Relaxed structures from a DFT study of a Si dangling bond (backed by two Si and one Ge) near the interface of HfO2/SiO2 on Si0.75Ge0.25(001) strained to Si

They can include metastable forms and reference structures, such as a clean host or a free molecule. Learned potentials proposed many of the starting structures, and made any amorphous part.

A reaction's end (Ge22H6Hf33NO130Si100, net moment 1 μB), relaxed in r2SCAN:
292
Lattice="10.8885 0 0 0 10.8885 0 1.0626 -0.3853 38.1647" pbc="T T T"
O 2.84 2.767 0.074
O 8.311 8.135 0.124
Si 4.045 3.864 0.229
Si 9.474 9.273 0.208
Si 1.591 1.751 0.331
Si 1.996 7.061 0.301
Si 4.067 9.391 0.288
Si 7.204 6.983 0.408
Si 7.5 1.805 0.494
Si 9.139 3.574 0.492
Ge 2.823 0.059 1.548
Si 0.241 8.141 1.507
Si 8.511 0.053 1.642
Si 5.673 2.776 1.614
Si 3.066 5.508 1.644
Ge 5.586 8.182 1.637
Ge 8.3 5.393 1.741
Ge 0.065 2.757 1.769
Si 4.289 1.378 2.945
Ge 1.554 4.213 3.005
Si 9.805 6.793 2.97
Si 1.516 9.525 2.978
Ge 7.017 9.615 2.978
Si 6.911 4.093 3.141
Si 4.332 6.808 3.116
Si 9.763 1.296 3.181
Si 5.609 0.044 4.379
Ge 2.928 2.738 4.367
Si 8.341 2.715 4.435
Si 0.199 5.51 4.443
Si 2.909 8.203 4.376
Ge 8.399 8.162 4.358
Si 0.254 -0.043 4.478
Si 5.646 5.474 4.522
Si 1.584 1.369 5.813
Si 6.969 1.369 5.761
Si 4.254 4.107 5.796
Si 9.73 4.098 5.788
Si 7.037 6.832 5.833
Si 1.565 6.857 5.764
Si 9.738 9.521 5.785
Si 4.282 9.552 5.777
Ge 8.349 0.005 7.144
Si 2.963 0.044 7.176
Si 0.204 2.734 7.167
Ge 5.606 2.718 7.156
Ge 2.902 5.485 7.172
Si 8.405 5.475 7.181
Ge 11.068 8.15 7.181
Si 5.653 8.198 7.175
Si 9.73 1.371 8.532
Si 4.287 1.373 8.601
Si 1.537 4.107 8.558
Ge 6.991 4.124 8.55
Si 4.311 6.826 8.556
Si 9.72 6.802 8.609
Si 7.004 9.538 8.572
Ge 1.568 9.569 8.555
Si 5.682 0.026 9.945
Si 11.028 0.005 9.915
Si 2.939 2.797 9.912
Ge 8.353 2.701 9.956
Si 11.091 5.45 9.959
Si 5.628 5.475 9.952
Ge 2.961 8.179 9.973
Si 8.36 8.186 9.95
Si 1.533 1.402 11.14
Si 9.698 4.112 11.291
Si 1.556 6.806 11.342
Si 6.991 6.826 11.295
Si 4.374 9.56 11.314
Si 6.997 1.34 11.403
Si 4.301 4.122 11.365
Si 9.696 9.544 11.361
Ge 2.939 0.099 12.506
Ge 11.041 2.657 12.554
Si 2.969 5.535 12.72
Ge 8.333 5.468 12.686
Si 11.089 8.18 12.697
Si 8.345 -0.023 12.799
Si 5.655 2.742 12.753
Ge 5.676 8.189 12.764
Ge 1.539 4.077 13.895
Si 1.636 9.599 13.892
Si 4.256 1.361 14.047
Si 9.76 1.318 14.086
Si 9.737 6.829 14.082
Si 6.976 4.11 14.155
Si 4.23 6.918 14.2
Ge 7.071 9.505 14.347
Si 2.619 2.508 15.221
Si 10.891 5.196 15.241
Si 5 10.357 15.196
Si 0.536 0.177 15.308
Si 8.688 2.974 15.312
Si 5.833 5.756 15.443
Si 3.241 8.752 15.354
Si 8.263 7.807 15.623
O 1.563 1.375 15.764
O 9.795 4.087 15.84
O 7.048 6.754 15.906
H 0.775 5.806 16.345
O 3.09 3.271 16.587
O 8.093 2.207 16.658
O 11.176 10.248 16.724
O 2.46 8.626 16.84
H 6.188 0.852 16.886
O 5.128 5.373 16.872
N 5.432 0.168 16.972
O 8.892 8.061 17.133
H 4.638 0.646 17.405
H 5.76 10.353 17.637
Si 1.263 9.351 17.681
Si 2.594 3.363 18.12
O 6.441 3.513 18.136
Si 7.854 2.719 18.177
O 1.065 3.937 18.238
O 10.036 5.895 18.179
Si 5.299 4.654 18.291
Si 9.782 7.487 18.367
O 11.207 8.25 18.403
O 2.716 1.874 18.741
O 9.225 3.447 18.66
O 3.81 4.218 18.805
Si 10.507 4.472 18.811
O 1.973 10.255 18.835
O 7.459 1.445 19.083
O 5.931 5.594 19.452
Si 2.063 0.743 19.686
O 8.991 7.727 19.796
O 0.564 1.273 20.043
O 6.646 10.056 20.107
Si 7.533 0.522 20.403
O 10.731 4.708 20.384
O 9.128 0.24 20.595
O 2.927 0.557 21.034
Si 6.383 5.186 20.959
Si 10.389 1.023 21.211
O 7.828 4.522 21.217
Si 9.192 7.981 21.387
Hf 5.993 8.785 21.474
O 5.282 4.151 21.588
O 6.386 6.654 21.673
O 10.362 8.943 21.748
O 7.064 1.193 21.784
O 3.243 5.744 21.818
Hf 9.71 4.453 21.987
O 4.143 8.213 22.017
O 10.021 2.404 22.053
O 9.314 6.57 22.24
O 7.853 8.572 22.211
O 2.851 3.127 22.319
Si 3.885 4.353 22.345
O 1.545 7.686 22.305
O 11.046 0.271 22.49
Si 3.009 7.173 22.522
O 5.39 10.262 22.729
Hf 3.142 1.023 22.948
O 11.285 4.801 23.301
Hf 0.69 9.222 23.283
O 2.584 9.941 23.442
Hf 7.578 6.629 23.498
Hf 6.576 0.839 23.688
O 4.9 1.944 23.734
O 1.585 1.804 23.888
O 3.835 4.589 24.003
O 6.465 5 23.972
Hf 10.43 1.529 24.115
O 8.854 4.854 24.108
O 8.401 1.97 24.152
O 3.345 7.2 24.196
O 5.874 7.61 24.193
Hf 1.84 3.819 24.33
Hf 4.433 9.187 24.288
O 11.459 7.817 24.816
Hf 10.424 6.021 24.892
O 8.728 7.446 24.945
O 10.63 10.591 24.888
O 6.215 10.142 25.045
Hf 5.033 5.913 25.138
O 3.709 0.326 25.209
Hf 7.495 3.596 25.167
O 10.993 3.061 25.413
O 1.376 5.469 25.62
O 6.576 1.662 25.696
Hf 4.536 2.187 25.876
O 2.712 2.999 26.052
O 5.58 4.001 26.08
Hf 2.151 7.306 26.168
O 3.711 8.763 26.186
O 6.695 6.261 26.473
O 3.754 6.013 26.66
O 8.596 9.76 26.677
O 9.786 5.985 26.765
Hf 6.812 -0.255 26.914
Hf 8.293 7.577 26.942
Hf 10.515 10.409 26.947
O 1.449 0.765 27.001
O 1.275 9.109 27.023
O 7.99 3.747 27.057
Hf 3.012 10.463 27.063
O 9.917 1.442 27.186
Hf 0.933 2.704 27.316
O 4.686 0.878 27.503
O 6.488 8.806 27.711
Hf 6.504 4.906 28.046
O 1.94 6.893 28.225
O 9.966 7.936 28.175
O 7.259 1.124 28.343
O 10.383 3.903 28.354
Hf 8.87 2.485 28.534
O 2.236 3.779 28.472
O 4.9 3.658 28.603
Hf 3.374 5.459 28.65
O 8.016 6.164 28.7
Hf 9.949 5.843 28.91
O 5.219 6.378 28.999
O 2.764 9.713 29.023
O 10.614 10.324 29.027
Hf 0.827 8.501 29.136
Hf 5.592 1.872 29.362
O 0.916 1.857 29.498
Hf 5.757 8.319 29.546
O 7.294 3.461 29.556
O 5.404 10.477 29.813
O 3.721 1.499 30.045
O 11.063 6.925 30.267
O 9.271 1.871 30.425
Hf 2.347 2.959 30.357
O 2.898 5.101 30.533
O 7.373 8.194 30.522
Hf 10.892 0.479 30.741
Hf 3.602 10.355 30.677
O 9.53 4.659 30.887
O 4.394 8.462 31.041
O 0.907 9.351 31.042
O 5.841 2.499 31.39
Hf 7.921 3.236 31.552
O 1.938 0.848 31.752
O 1.044 3.678 31.806
Si 10.566 4.495 32.11
Si 7.701 8.393 32.093
O 3.492 3.37 32.224
O 7.062 4.92 32.224
Hf 11.155 7.86 32.304
O 9.871 0.084 32.429
O 2.383 7.202 32.413
O 9.162 7.83 32.354
O 7.454 9.941 32.463
Hf 2.504 5.174 32.618
Si 4.823 2.591 32.669
O 7.795 1.694 32.776
O 11.224 5.804 32.776
O 6.489 7.581 32.907
O 3.198 9.827 32.85
O 4.253 1.104 33.028
Si 8.398 0.236 33.076
Si 2.737 0.467 33.143
O 4.712 5.933 33.091
Hf 4.042 7.941 33.12
O 9.74 3.578 33.205
Si 6.362 5.927 33.243
O 5.431 3.309 34.001
O 11.183 8.714 34.09
O 1.912 0.773 34.459
O 2.428 5.181 34.576
O 8.251 0.054 34.698
O 7.172 5.828 34.655
Si 9.964 3.425 34.871
O 3.402 7.593 34.971
O 11.493 2.876 35.201
O 8.77 2.496 35.404
O 9.624 4.905 35.408
O 9.244 7.46 35.391
O 3.474 2.534 35.472
Si 5.102 2.788 35.532
Si 10.743 8.129 35.523
Si 1.942 1.954 35.584
Si 8.475 6.051 35.615
Si 2.425 6.431 35.602
Si 7.792 1.228 35.713
O 6.179 1.552 35.66
O 11.805 6.961 35.872
O 5.437 3.782 36.781
O 10.807 9.201 36.771
O 1.848 1.265 37.044
O 2.833 5.859 37.069
O 7.864 5.973 37.115
O 8.117 0.765 37.214
H 5.782 9.579 37.245
H 10.694 3.623 37.335
O 4.016 7.907 37.971

A reaction's end (Ge22H6Hf33NO130Si100, net moment 1 μB), relaxed in r2SCAN:
292
Lattice="10.8885 0 0 0 10.8885 0 1.0626 -0.3853 38.1647" pbc="T T T"
O 2.851 2.767 0.077
O 8.32 8.137 0.125
Si 4.056 3.866 0.221
Si 9.484 9.274 0.198
Si 1.602 1.752 0.328
Si 2.007 7.062 0.292
Si 4.079 9.393 0.277
Si 7.213 6.984 0.402
Si 7.511 1.806 0.485
Si 9.152 3.576 0.483
Ge 2.837 0.06 1.54
Si 0.254 8.144 1.497
Si 8.526 0.056 1.631
Si 5.687 2.779 1.606
Si 3.08 5.511 1.635
Ge 5.598 8.187 1.628
Ge 8.313 5.394 1.732
Ge 0.076 2.76 1.763
Si 4.306 1.379 2.935
Ge 1.568 4.217 2.993
Si 9.819 6.795 2.958
Si 1.53 9.525 2.968
Ge 7.032 9.62 2.964
Si 6.925 4.095 3.133
Si 4.345 6.81 3.107
Si 9.776 1.298 3.171
Ge 8.414 8.166 4.343
Si 5.629 0.047 4.369
Ge 2.943 2.742 4.352
Si 8.356 2.717 4.425
Si 0.214 5.513 4.431
Si 2.922 8.203 4.367
Si 0.269 -0.04 4.466
Si 5.66 5.477 4.511
Si 1.601 1.374 5.797
Si 6.988 1.373 5.754
Si 4.268 4.11 5.782
Si 9.748 4.1 5.773
Si 7.053 6.836 5.817
Si 1.577 6.856 5.756
Si 9.751 9.525 5.771
Si 4.303 9.551 5.758
Si 2.988 0.05 7.149
Ge 8.37 0.008 7.138
Ge 5.622 2.725 7.144
Si 0.223 2.739 7.155
Ge 2.916 5.483 7.164
Si 8.422 5.477 7.162
Si 5.668 8.196 7.162
Ge 11.079 8.154 7.168
Si 9.755 1.378 8.523
Ge 7.011 4.13 8.535
Si 4.329 6.821 8.546
Ge 1.597 9.575 8.52
Si 4.303 1.375 8.583
Si 1.554 4.105 8.554
Si 9.732 6.801 8.593
Si 7.016 9.54 8.558
Si 5.697 0.031 9.931
Si 11.081 0.014 9.892
Ge 8.366 2.707 9.941
Si 2.96 2.791 9.91
Si 11.104 5.453 9.949
Ge 2.972 8.184 9.949
Si 8.368 8.185 9.939
Si 5.645 5.472 9.952
Si 1.58 1.393 11.159
Si 9.708 4.117 11.281
Si 1.575 6.813 11.321
Si 6.986 6.844 11.299
Si 9.743 9.543 11.303
Si 4.377 9.567 11.29
Si 7.016 1.341 11.386
Si 4.328 4.103 11.366
Ge 2.981 0.096 12.557
Ge 11.062 2.663 12.552
Si 8.388 -0.035 12.734
Si 2.993 5.542 12.694
Ge 8.329 5.473 12.697
Si 11.105 8.187 12.676
Si 5.674 2.708 12.784
Ge 5.675 8.217 12.775
Ge 1.56 4.103 13.869
Si 1.641 9.583 13.904
Si 4.314 1.315 14.132
Si 9.758 1.313 14.051
Si 9.741 6.853 14.063
Si 6.986 4.1 14.171
Si 4.228 6.915 14.197
Ge 7.093 9.555 14.27
Si 2.623 2.521 15.222
Si 10.911 5.216 15.241
Si 0.525 0.183 15.299
Si 8.71 2.96 15.323
Si 5.832 5.759 15.446
Si 3.191 8.703 15.414
Si 8.242 7.845 15.62
O 1.493 1.44 15.7
O 9.819 4.094 15.799
O 7.053 6.763 15.865
Si 4.606 10.587 15.907
H 0.78 5.826 16.352
O 3.04 3.304 16.583
O 8.188 2.188 16.671
O 11.179 10.271 16.721
H 3.534 0.291 16.771
O 2.33 8.505 16.843
O 5.12 5.407 16.872
H 6.827 10.379 16.879
O 8.863 8.085 17.128
N 5.848 10.49 17.076
Si 1.224 9.347 17.699
H 5.691 -0.003 17.99
O 6.457 3.529 18.046
Si 2.574 3.381 18.128
Si 7.853 2.717 18.163
O 1.052 3.987 18.244
O 10.011 5.925 18.173
Si 5.305 4.644 18.275
Si 9.73 7.508 18.385
O 11.13 8.304 18.452
O 9.209 3.481 18.662
O 2.656 1.908 18.763
O 3.816 4.216 18.791
Si 10.487 4.503 18.817
O 1.959 10.249 18.832
O 7.455 1.498 19.131
O 5.946 5.56 19.449
Si 2.046 0.74 19.681
O 8.93 7.727 19.81
O 11.427 1.247 20.044
O 6.639 10.093 20.155
Si 7.517 0.559 20.435
O 10.71 4.741 20.39
O 9.103 0.246 20.631
O 2.908 0.556 21.033
Si 6.373 5.177 20.966
Si 10.378 1.02 21.225
O 7.815 4.517 21.243
Si 9.163 7.983 21.399
Hf 5.979 8.791 21.468
O 5.266 4.146 21.593
O 6.368 6.65 21.671
O 10.341 8.939 21.749
O 7.047 1.235 21.813
O 3.234 5.745 21.823
Hf 9.7 4.454 21.995
O 4.133 8.218 22.046
O 10.024 2.407 22.065
O 9.297 6.572 22.249
O 7.828 8.569 22.231
O 2.834 3.127 22.323
Si 3.871 4.351 22.349
O 1.533 7.686 22.305
O 11.037 0.267 22.502
Si 2.996 7.171 22.53
O 5.379 10.264 22.736
Hf 3.127 1.019 22.945
O 11.276 4.805 23.309
Hf 0.675 9.218 23.283
O 2.568 9.94 23.45
Hf 7.559 6.624 23.501
Hf 6.559 0.838 23.699
O 4.881 1.942 23.745
O 1.576 1.801 23.897
O 3.822 4.585 24.008
O 6.451 4.992 23.979
Hf 10.42 1.525 24.125
O 8.842 4.85 24.114
O 8.394 1.965 24.169
O 3.326 7.192 24.205
O 5.859 7.599 24.208
Hf 1.829 3.816 24.334
Hf 4.421 9.179 24.287
O 11.445 7.813 24.819
Hf 10.411 6.019 24.896
O 10.619 10.585 24.895
O 8.712 7.438 24.951
Hf 5.02 5.905 25.145
O 6.202 10.132 25.053
O 3.699 0.319 25.218
Hf 7.486 3.591 25.173
O 10.983 3.059 25.42
O 1.361 5.465 25.629
O 6.562 1.656 25.705
Hf 4.522 2.182 25.881
O 2.7 2.997 26.06
O 5.569 3.994 26.091
Hf 2.138 7.301 26.169
O 3.698 8.755 26.189
O 6.684 6.252 26.482
O 3.741 6.007 26.668
O 8.585 9.754 26.684
O 9.773 5.979 26.771
Hf 6.8 -0.263 26.918
Hf 8.281 7.57 26.946
Hf 10.504 10.403 26.95
O 1.439 0.759 27.008
O 1.263 9.103 27.028
O 7.98 3.74 27.065
Hf 3.003 10.456 27.064
O 9.909 1.436 27.19
Hf 0.924 2.699 27.318
O 4.675 0.872 27.511
O 6.478 8.796 27.715
Hf 6.494 4.898 28.052
O 1.928 6.887 28.23
O 9.956 7.929 28.181
O 7.251 1.116 28.349
O 10.374 3.896 28.36
Hf 8.861 2.478 28.535
O 2.226 3.774 28.479
O 4.889 3.65 28.614
Hf 3.362 5.456 28.653
O 8.006 6.155 28.709
Hf 9.939 5.837 28.911
O 5.209 6.37 29.006
O 2.755 9.703 29.025
O 10.604 10.318 29.033
Hf 0.818 8.495 29.137
Hf 5.584 1.863 29.362
O 0.911 1.85 29.505
Hf 5.752 8.309 29.548
O 7.285 3.453 29.561
O 5.395 10.465 29.816
O 3.715 1.488 30.054
O 11.053 6.92 30.272
O 9.264 1.863 30.43
Hf 2.344 2.951 30.358
O 2.891 5.095 30.539
O 7.37 8.188 30.525
Hf 10.886 0.473 30.743
Hf 3.592 10.343 30.677
O 9.524 4.649 30.892
O 4.388 8.45 31.045
O 0.906 9.344 31.044
O 5.838 2.486 31.394
Hf 7.915 3.226 31.552
O 1.934 0.839 31.759
O 1.041 3.669 31.81
Si 10.563 4.486 32.111
Si 7.698 8.388 32.094
O 3.489 3.362 32.228
O 7.06 4.913 32.225
Hf 11.151 7.85 32.299
O 9.868 0.077 32.434
O 2.379 7.194 32.417
O 9.158 7.827 32.361
O 7.448 9.936 32.466
Hf 2.499 5.166 32.617
Si 4.82 2.583 32.67
O 7.792 1.689 32.786
O 11.22 5.795 32.779
O 6.485 7.574 32.909
O 3.199 9.82 32.855
O 4.25 1.099 33.04
Si 8.394 0.229 33.078
Si 2.737 0.458 33.146
O 4.711 5.925 33.095
Hf 4.041 7.933 33.116
O 9.74 3.568 33.209
Si 6.361 5.921 33.242
O 5.432 3.304 34
O 11.189 8.706 34.087
O 1.914 0.765 34.465
O 2.426 5.173 34.579
O 8.249 0.046 34.701
O 7.174 5.823 34.654
Si 9.966 3.418 34.871
O 3.402 7.588 34.972
O 11.495 2.87 35.205
O 8.775 2.489 35.411
O 9.627 4.898 35.411
O 9.249 7.455 35.392
O 3.477 2.531 35.477
Si 5.104 2.784 35.528
Si 10.748 8.123 35.518
Si 1.945 1.95 35.582
Si 8.479 6.045 35.61
Si 2.426 6.425 35.599
Si 7.793 1.222 35.711
O 6.181 1.549 35.664
O 11.808 6.956 35.879
O 5.443 3.782 36.776
O 10.813 9.2 36.764
O 1.854 1.263 37.047
O 2.84 5.855 37.068
O 7.869 5.972 37.114
O 8.118 0.759 37.214
H 5.794 9.581 37.235
H 10.714 3.63 37.331
O 4.028 7.909 37.964

A reaction's end (Ge22H6Hf33NO130Si100, net moment 1 μB), relaxed in r2SCAN:
292
Lattice="10.8885 0 0 0 10.8885 0 1.0626 -0.3853 38.1647" pbc="T T T"
O 2.832 2.767 0.083
O 8.302 8.136 0.132
Si 4.039 3.863 0.237
Si 9.467 9.271 0.217
Si 1.584 1.751 0.34
Si 1.989 7.059 0.31
Si 4.058 9.391 0.297
Si 7.196 6.982 0.416
Si 7.493 1.804 0.503
Si 9.132 3.573 0.501
Si 0.233 8.139 1.516
Ge 2.815 0.059 1.557
Si 5.666 2.775 1.623
Ge 5.578 8.182 1.644
Si 8.504 0.052 1.65
Ge 8.293 5.392 1.749
Si 3.06 5.507 1.653
Ge 0.057 2.756 1.778
Si 4.282 1.377 2.954
Ge 1.547 4.212 3.014
Si 9.797 6.791 2.979
Si 1.508 9.524 2.987
Ge 7.009 9.614 2.985
Si 6.904 4.093 3.15
Si 4.325 6.807 3.125
Si 9.755 1.295 3.189
Si 5.601 0.043 4.388
Ge 2.921 2.738 4.376
Si 8.334 2.714 4.443
Si 2.902 8.202 4.385
Ge 8.392 8.161 4.366
Si 0.246 -0.044 4.487
Si 0.192 5.509 4.452
Si 5.639 5.473 4.531
Si 1.576 1.368 5.822
Si 6.962 1.368 5.771
Si 4.247 4.107 5.805
Si 9.722 4.097 5.797
Si 7.029 6.831 5.841
Si 1.557 6.856 5.773
Si 9.73 9.521 5.794
Si 4.275 9.551 5.786
Si 2.955 0.044 7.185
Ge 8.341 0.004 7.154
Ge 5.599 2.718 7.165
Si 11.085 2.734 7.177
Ge 2.894 5.484 7.182
Si 8.398 5.474 7.189
Ge 11.06 8.149 7.19
Si 5.645 8.197 7.184
Si 9.722 1.37 8.541
Si 4.279 1.373 8.61
Si 1.529 4.107 8.567
Ge 6.983 4.123 8.559
Si 4.303 6.825 8.566
Si 9.712 6.801 8.618
Si 6.996 9.537 8.582
Ge 1.56 9.569 8.564
Si 11.021 0.004 9.925
Si 2.931 2.796 9.922
Si 5.675 0.026 9.954
Ge 8.345 2.701 9.965
Si 11.083 5.45 9.968
Si 5.62 5.474 9.962
Ge 2.953 8.178 9.982
Si 8.352 8.185 9.96
Si 1.526 1.401 11.15
Si 9.69 4.112 11.301
Si 6.983 6.825 11.305
Si 4.366 9.56 11.323
Si 6.989 1.34 11.413
Si 4.293 4.121 11.375
Si 1.548 6.806 11.351
Si 9.688 9.544 11.371
Ge 2.931 0.1 12.517
Ge 11.034 2.657 12.563
Si 2.961 5.535 12.729
Ge 8.325 5.468 12.697
Si 11.081 8.179 12.706
Si 8.338 -0.023 12.809
Si 5.647 2.742 12.763
Ge 5.668 8.189 12.773
Ge 1.532 4.077 13.905
Si 1.628 9.599 13.902
Si 9.752 1.319 14.096
Si 4.248 1.361 14.058
Si 9.73 6.829 14.092
Si 6.968 4.109 14.166
Si 4.222 6.918 14.209
Ge 7.063 9.505 14.356
Si 2.612 2.509 15.232
Si 4.992 10.356 15.206
Si 0.529 0.178 15.318
Si 8.68 2.973 15.323
Si 10.883 5.195 15.251
Si 3.232 8.751 15.364
Si 5.825 5.756 15.453
Si 8.255 7.807 15.632
O 1.557 1.375 15.774
O 9.786 4.087 15.851
O 7.041 6.754 15.915
H 0.767 5.806 16.355
O 3.082 3.273 16.597
O 8.087 2.205 16.669
O 11.168 10.249 16.734
O 2.45 8.625 16.849
H 6.185 0.849 16.894
O 5.12 5.376 16.882
N 5.426 0.167 16.982
O 8.884 8.061 17.144
H 4.634 0.65 17.412
H 5.751 10.352 17.647
Si 1.254 9.353 17.691
Si 2.588 3.365 18.131
O 6.434 3.516 18.142
Si 7.847 2.721 18.188
O 1.059 3.938 18.25
O 10.029 5.897 18.191
Si 5.292 4.656 18.301
Si 9.774 7.488 18.378
O 11.198 8.253 18.415
O 9.219 3.449 18.672
O 2.71 1.876 18.752
O 3.803 4.22 18.816
Si 10.5 4.474 18.822
O 1.967 10.256 18.843
O 7.45 1.449 19.096
O 5.926 5.595 19.463
Si 2.057 0.743 19.696
O 8.983 7.729 19.807
O 0.558 1.273 20.053
O 6.641 10.057 20.118
Si 7.527 0.524 20.414
O 10.726 4.709 20.396
O 9.122 0.241 20.603
O 2.922 0.556 21.043
Si 6.378 5.187 20.969
Si 10.383 1.023 21.221
O 7.822 4.522 21.227
Si 9.185 7.981 21.398
Hf 5.988 8.786 21.485
O 5.277 4.152 21.598
O 6.382 6.655 21.683
O 7.059 1.193 21.796
O 3.238 5.743 21.828
O 10.356 8.943 21.759
Hf 9.704 4.453 21.998
O 4.139 8.213 22.026
O 10.015 2.404 22.063
O 9.308 6.57 22.25
O 7.847 8.573 22.223
O 2.847 3.126 22.328
O 1.54 7.686 22.314
Si 3.88 4.353 22.355
O 11.04 0.271 22.499
Si 3.004 7.173 22.531
O 5.384 10.263 22.74
Hf 3.139 1.022 22.957
O 11.28 4.8 23.312
Hf 0.685 9.221 23.293
Hf 7.573 6.63 23.509
O 2.58 9.94 23.452
Hf 6.572 0.838 23.699
O 4.896 1.944 23.745
O 1.581 1.802 23.898
O 3.83 4.589 24.012
O 6.46 4.999 23.981
Hf 10.426 1.528 24.126
O 8.849 4.854 24.118
O 8.396 1.97 24.163
O 3.34 7.2 24.206
O 5.869 7.61 24.204
Hf 1.836 3.817 24.34
Hf 4.428 9.187 24.299
O 11.455 7.816 24.826
Hf 10.42 6.021 24.902
O 10.626 10.59 24.898
O 8.725 7.445 24.956
Hf 5.029 5.912 25.148
O 6.211 10.14 25.055
O 3.706 0.324 25.219
Hf 7.491 3.595 25.177
O 10.99 3.06 25.423
O 1.372 5.468 25.63
O 6.572 1.66 25.707
Hf 4.532 2.185 25.888
O 2.708 2.997 26.062
O 5.576 3.999 26.089
Hf 2.147 7.304 26.178
O 3.706 8.761 26.197
O 6.692 6.258 26.482
O 3.75 6.012 26.67
O 8.592 9.759 26.688
O 9.783 5.983 26.775
Hf 6.808 -0.257 26.925
O 1.446 0.762 27.011
Hf 8.289 7.575 26.953
O 1.271 9.107 27.033
Hf 10.511 10.408 26.957
O 7.986 3.745 27.067
Hf 3.008 10.461 27.074
O 9.913 1.44 27.196
Hf 0.929 2.702 27.326
O 4.683 0.874 27.514
O 6.484 8.803 27.72
Hf 6.501 4.904 28.056
O 1.937 6.891 28.235
O 9.962 7.934 28.186
O 7.256 1.122 28.354
O 10.38 3.901 28.364
Hf 8.867 2.483 28.544
O 2.233 3.777 28.482
O 4.897 3.655 28.612
Hf 3.37 5.457 28.66
O 8.012 6.162 28.71
Hf 9.945 5.841 28.921
O 5.215 6.375 29.009
O 2.759 9.711 29.033
O 10.61 10.322 29.037
Hf 0.823 8.499 29.146
Hf 5.589 1.869 29.372
O 0.913 1.855 29.506
O 7.29 3.459 29.566
Hf 5.754 8.316 29.555
O 5.402 10.474 29.822
O 3.718 1.496 30.055
O 11.06 6.922 30.277
O 9.268 1.869 30.435
Hf 2.344 2.956 30.366
O 2.894 5.098 30.543
O 7.371 8.191 30.53
Hf 3.599 10.352 30.687
Hf 10.889 0.477 30.751
O 9.527 4.657 30.895
O 4.391 8.458 31.05
O 0.902 9.348 31.052
O 5.838 2.496 31.4
Hf 7.917 3.233 31.562
O 1.935 0.845 31.761
O 1.04 3.675 31.814
Si 10.562 4.492 32.118
Si 7.698 8.39 32.101
O 3.488 3.366 32.233
O 7.059 4.918 32.231
Hf 11.151 7.857 32.314
O 9.868 0.082 32.439
O 2.379 7.199 32.422
O 9.159 7.827 32.363
O 7.451 9.938 32.471
Hf 2.501 5.171 32.627
Si 4.819 2.589 32.678
O 7.79 1.691 32.785
O 11.221 5.801 32.785
O 6.485 7.578 32.915
O 3.196 9.824 32.859
O 4.25 1.101 33.037
Si 8.394 0.233 33.085
O 4.708 5.93 33.099
Hf 4.039 7.938 33.128
Si 2.734 0.464 33.152
O 9.735 3.575 33.212
Si 6.359 5.924 33.25
O 5.426 3.307 34.009
O 11.179 8.713 34.099
O 1.909 0.77 34.467
O 2.425 5.177 34.585
O 8.246 0.051 34.707
O 7.168 5.825 34.662
Si 9.959 3.421 34.879
O 3.399 7.589 34.979
O 11.488 2.873 35.208
O 8.766 2.493 35.411
O 9.62 4.902 35.415
O 9.241 7.457 35.398
O 3.47 2.531 35.479
Si 5.097 2.785 35.54
Si 10.739 8.126 35.532
Si 1.938 1.951 35.591
Si 8.472 6.048 35.623
Si 2.422 6.428 35.611
Si 7.787 1.225 35.72
O 6.174 1.55 35.666
O 11.801 6.957 35.879
O 5.432 3.779 36.79
O 10.803 9.197 36.78
O 1.842 1.264 37.052
O 2.829 5.856 37.078
O 7.86 5.97 37.123
O 8.111 0.764 37.222
H 10.687 3.621 37.343
H 5.773 9.58 37.254
O 4.007 7.908 37.98
